DFT results

| Formula | Space group | System | Functional | Remark | Result |
|---|---|---|---|---|---|
| α-cristobalite SiO2(101) with a surface chlorine density of 4.9 nm⁻² | - | etch step (*O)3SiCl + HF(g) + H2O(g) → (*O)3SiF + HCl(g) + H2O(g) (HF replacing Cl, with H2O as the proton's relay), 1.63 nm² cell | HSE06-D3(BJ)//r2SCAN+rVV10 | - | E_LUMO of the reacted slab (E_vac = 0, any gas product removed) -1.57 eV |
| InGaZnO4 quenched into the amorphous state at 3 K ps⁻¹ | - | metal atom (of those within 4 Å) whose 1s level changes most at an O vacancy (charge +2) | LAK on r2SCAN geometries | such values missed their lab check; a learned potential made the glass; some sites aren't minima in HSE06; some sites include a lasting rearrangement of the glass | ⁷¹Ga QCC magnitude (C_Q), avg. of 6 sites where the metal is Ga 36.1 MHz; smallest magnitude of the ⁷¹Ga quadrupole coupling constant C_Q over 6 sites where the metal is Ga 10.5 MHz; maximum magnitude of C_Q(⁷¹Ga) over 6 such Ga sites 65.8 MHz; ⁷¹Ga NMR C_Q magnitude spread (1σ, 6 sites where that atom is Ga) 23.5 MHz |
| β-Si3N4(0001) with 6.0 NH2 and 6.0 NH per nm² | - | surface N atom (bonded to H and Si, and to Ga of the adsorbate; accepting an H bond from N, donating an H bond to N; level with the adsorbate-free surface's top heavy atom) beside the adsorbed product of the step N-H* + GaMe3 → N-GaMe2* + CH4, coverage 0.67 per nm² | r2SCAN ΔSCF on r2SCAN+rVV10 geometries | its lab check passed, but had no case like this; the product may have lower forms | N 1s XPS binding energy referred to the vacuum level of the surface before adsorption and calibrated to a single measured peak 400.96 eV; binding energy offset of the nitrogen 1s photoemission peak from the substrate's own peak 0.54 eV; initial-state contribution to the substrate-referenced nitrogen 1s binding-energy shift 0.45 eV; final-state contribution to the N 1s core-level shift relative to the substrate peak 0.09 eV |
| fcc Rh Σ7 (321)[-111] symmetrical tilt boundary containing O | - | one solute atom per 0.81 nm² | RPBE | only its sign in r2SCAN was checked against measurements | free-surface minus interface segregation energy per solute atom (Rice-Wang, negative = embrittling), with the solute at its as-cleaved surface site -2.32 eV |
| wurtzite zinc monoxide | - | C_O center, charge 0, spin 1, about C1 symmetry, nucleus: O with 4 Zn at 1.97 to 1.98 Å, 3.19 Å from the atom with the most spin | HSE | - | isotropic hyperfine parameter a for ¹⁷O -9.12 MHz; ¹⁷O dipolar hyperfine coupling T (A∥ = a_iso + 2T) -3.70 MHz; electric quadrupole interaction constant eQV_zz/h of O-17 -0.45 MHz; EFG asymmetry parameter η 0.68; spin-up minus spin-down electron count in the atom's Voronoi cell 0.042 electrons; N_s↑ − N_s↓ in the atom's PAW sphere 0.002 electrons |
| dissociation of adsorbed CH3C(C)C into adsorbed CH2C(C)C and H on Ru(10-15) | - | - | optB88-vdW//rev-vdW-DF2 | not checked against measurements | ΔE_rxn (species adsorbed separately) -0.05 eV |
| Al2O3 | R-3c | corundum-type structure, in shear on (01-12) along [0-111], other stresses relaxed | r²SCAN | - | strain perpendicular to the slip plane at a shear strain of 1.4% 0.1 %; strain perpendicular to the slip plane at a shear strain of 3.5% 0.2 %; strain perpendicular to the slip plane at a shear strain of 7% 0.6 %; strain perpendicular to the slip plane at a shear strain of 10.5% 1.2 %; strain perpendicular to the slip plane at a shear strain of 14% 2.2 %; strain perpendicular to the slip plane at a shear strain of 17.5% 4.0 % |
| B1-phase AlN with Zn occupying 25% and V occupying 12.5% of cation sites | - | stress-free, one quasi-random Al30Zn12V6N48 cell | HSE06 on r2SCAN+rVV10 geometries | the same calculation in r2SCAN+rVV10 missed its lab check | ΔE vs. wurtzite (B4) 356.4 meV per formula unit |
| bare (-111) surface of monoclinic HfO2 | - | band of the umbrella of CH3 bonded to N (mixed with the antisymmetric deformation of CH3 bonded to N; 2 modes per cell) at the reacting site after the step SiMe3(NMe2) → SiMe3* + NMe2*, 1.3 nm² cell | GGA-PBEsol | not checked against measurements; the product may have lower forms; rough, from few k-points | IR band intensity per simulation cell (sum over both field directions parallel to the surface) 11 km/mol |
| bilayer InSe (parallel, AbbA BccB stacking) | - | under a vertical pressure of 0.5 GPa, sites lettered from the bottom, anions in capitals | DFT-LDA | not checked against measurements | van der Waals gap (distance between facing atomic planes) 2.790 Å; Δφ (electrostatic potential in vacuum, above minus below) -16.5 mV; interlayer shear phonon frequency with the layers treated as rigid 16.1 cm-1; rigid-layer breathing mode frequency 28.1 cm-1; interlayer electrostatic potential difference (top minus bottom, averaged over each layer's atoms) -18.5 mV |
| Si dangling bond back-bonded to three Si atoms near the Al2O3/Si(001) interface | - | 0.9 Å into the Si from interface 1, the upper (001) face of Si against Al2O3 | TASK | one site in one model; shallow levels aren't counted | thermodynamically stable charge state with the Fermi level at the Si valence band maximum 0.00 e; q at E_F = E_CBM of Si -1 e |
| aqueous cleavage of the Ge-O bond of GeF3-OSiH3 (a cluster model of SiGe's oxide) by H2O2 (keeping its O-O bond) | - | 3 further explicit waters, etchant at 1 mol/L, associative path | ωB97M-V/C-PCM//B3LYP-D4 | this method missed its lab check | Gibbs energy ΔG of the post-reactive complex relative to the reactants at infinite separation (25 °C) 17.1 kJ/mol |